DFT-PBEsol gives RuNbHfN3 in P312 a V/N of 10.6 Å3/atom.
HSE06+D3 predicts that SbNS2Cl6 in Immm (at 0.5 GPa) has a lowest zone-center optical phonon frequency (negative if imaginary) of 10.57 cm⁻¹.
PET-OMat-S (machine-learned potential) gives GaGeO3 in P-31m a modulus of rigidity (Hill average) of 48.53 GPa, a Hill-averaged Young's modulus of 127.1 GPa, a C11 of 258.3 GPa, a C12 of 89.40 GPa, a C13 of 54.17 GPa and a C33 of 144.5 GPa.
DFT (LDA) predicts that Y2ZnGeN4 in I-4 (remark: doubtful) has an effective mass of electrons of 0.45 mₑ.